amorphous InGaZnO4 (cooled at 3 K/ps), O atom (bonded to 2 In, 1 Ga and 1 Zn; 3.18 Å from the defect) at an O vacancy (charge 0; the missing O was bonded to 2 Ga and 1 Zn; nearest metals Zn at 1.4 Å, Ga at 1.6 Å, Ga at 2.6 Å, Ga at 3.2 Å and Zn at 3.5 Å) by r2SCAN meta-GGA (remark: such values missed their lab check; a learned potential made the glass; the sign means little, as η is near 1) -> oxygen-17 quadrupolar coupling C_Q -3.04 MHz, electric field gradient asymmetry parameter 0.96
dried a-SiO2 with strained, exposed Si sites and 1.4 free OH/nm², tricarbonyl(trimethylenemethane)ruthenium adsorbed on a full inhibitor layer of aniline (bound by aniline → C6H6N* + H*; 1.4 per nm²), in-plane cell area 1.45 nm² by transition-state theory on optB88-vdW//r2SCAN+rVV10 (remark: not checked against measurements; one patch of a glass that a learned potential made; the slab has a lower form; with estimated vibrations) -> Arrhenius activation energy of molecular desorption at 250 °C 0.75 eV, log10(k_des/s⁻¹) for molecular desorption at 150 °C 8.6, log10(k_des/s⁻¹) for molecular desorption at 250 °C 10.4, log10(k_des/s⁻¹) for molecular desorption at 350 °C 11.5